Compound  Space group  System  Method  Remark  Conduction-band effective mass [m₀]
LiNa3S4  P-3m1  -  PBE  -  0.60
GaBP2  R3m  -  PBE  -  0.32
Al2Zn3O6  R3m  -  PBE  -  0.30
TiBr2  -  two-dimensional structure, +1.2% uniaxial strain along a shortest lattice vector  r2SCAN+rVV10  doubtful: the gap is so narrow that the bands may be inverted  1.33
CdSiCS  P3m1  -0.5% uniaxial strain along [0001]  PBE  -  0.31
AlPO4  I-4  -1.5% biaxial strain in the (001) plane  PBEsol  -  0.56
Sc3YIn4N8  P3m1  -3% biaxial strain in the (11-20) plane  PBEsol  -  0.19
Hg2Pb2Se3Te  Pm  -  PBEsol  doubtful  0.19